Simulation summary

Q: What does RPBE//r2SCAN+rVV10 give for the reaction O(g) → O(surface) on initially bare Ru(10-10), after adsorbing 26.2 O per nm² (0.92 nm² cell) (remark: r2SCAN+rVV10 missed its lab check; a rebuilt layer, which a real surface needn't reach; r2SCAN+rVV10's magnetism here may be an artefact)?
A: The mean reaction energy (from zero up to this coverage) is -4.15 eV.